Calculated properties

1. tetragonal scandium indium nitride (ScInN$_2$) (P$\bar{4}$m2): PBE0 calculated band gap 3.02 eV